Simulation summary

- BiAsTe3 (P21/m, monoclinic): r²SCAN+rVV10 As 4p electron count per atom (filled states) 3.0, band center ε_4p − E_VBM of occupied As states -3.95 eV, Te 5s electron count per atom (filled states) 1.9, band center ε_5s − E_VBM of occupied Te states -10.75 eV, Te 5p electron count per atom (filled states) 4.2, band center ε_5p − E_VBM of occupied Te states -2.29 eV